Simulation summary

DFT-HSE06 gives CsGeCl3 (cesium germanium chloride) (space group P21/c, monoclinic) a theoretical band gap of 4.19 eV.

r2SCAN+rVV10 predicts that Ag1 As4 Ir3 Rh2 Te8 (space group P-3, trigonal) has a formation energy of -0.34 eV per atom.

strained cells' levels (r2SCAN, without spin-orbit coupling) predicts that PbPtSe3 (space group Pnma) (temperature: 600, bands: hse06, carriers: electrons, doping: 19) has an electrons' deformation potential of 1.5 eV.

DFT-r2SCAN predicts that Tm5Pb3Ge (space group C2/m) has a shear modulus of 34 GPa and a Young's modulus of 87 GPa.

DFT-r2SCAN predicts that Ag1 La1 Pd4(041) surface (space group Cmmm, orthorhombic) has a work function of 3.86 eV.

DFT-r2SCAN predicts that Hf1 O16 Po7 (space group C2/c, monoclinic) has a net magnetic moment of 0.00 μB per atom.

DFT-HSE06 predicts that Mg2HgAs2 (space group Ibca) has a theoretical band gap of 0.65 eV.

phonons at Γ and the response to a field (r2SCAN+rVV10) gives Al1 Cd1 Sb1 Te1 (space group R3m, rhombohedral) a static permittivity, as AMSET was given it of 11.2 and a polar phonon's effective energy of 23 meV.

r2SCAN+rVV10 gives BiOCl (bismuth oxychloride) (space group P4/ncc, tetragonal) a formation energy of -1.47 eV per atom. When BiOCl (P4/nmm) is measured, the formation enthalpy is -87.7 kcal/mol, or -1.27 eV/atom (298 K).

Boltzmann equation in PET-MAD, on a structure that the potential relaxed and DFT didn't gives Be3 Te4 Zn1 (space group P-43m, cubic) (temperature: 300) a share of the lattice thermal conductivity that is tunnelling between modes at 300 K by the Boltzmann equation in a learned potential of 0.81 %, a share of the heat-carrying phonons' scattering that is by four-phonon collisions at 300 K by the Boltzmann equation in a learned potential of 8.4 %, a free path beyond which half of the heat is carried at 300 K by the Boltzmann equation in a learned potential of 203.1 nm, a lattice thermal conductivity along a at 300 K by the Boltzmann equation in a learned potential of 26.85 W/(m K), a lattice thermal conductivity along b at 300 K by the Boltzmann equation in a learned potential of 26.85 W/(m K) and a lattice thermal conductivity along c at 300 K by the Boltzmann equation in a learned potential of 26.85 W/(m K).

r2SCAN+rVV10 gives AgC2N3 (silver dicyanamide) (space group P21/m, monoclinic) a theoretical band gap of 3.07 eV.

DFT-r2SCAN predicts that Be8 Si3 (space group Ibam, orthorhombic) has a spin polarisation of the current, negative for the minority spin of 0.00 %, a lowest plasma frequency of any direction of 5.03 eV, a highest plasma frequency of any direction of 7.69 eV, a resistivity times mean free path of 10.3 10⁻¹⁶ Ω m², a resistivity times mean free path, along the best axis of 7.0 10⁻¹⁶ Ω m² and a resistivity times mean free path, along the worst axis of 13.7 10⁻¹⁶ Ω m².

r2SCAN+U predicts that Cs3MoO4 (space group Pnma) has a bulk modulus of 24 GPa.

DFT-r2SCAN predicts that Hg2In3 (space group I4/mmm) has a net magnetic moment of 0.00 μB per atom.

DFT-r2SCAN predicts that B1 Be1 Sc2 Se1 (space group P-6m2, hexagonal) has a bulk modulus of 112 GPa.

DFT-r2SCAN predicts that As4 Si3 (space group P21/m, monoclinic) has a formation energy of -0.07 eV per atom.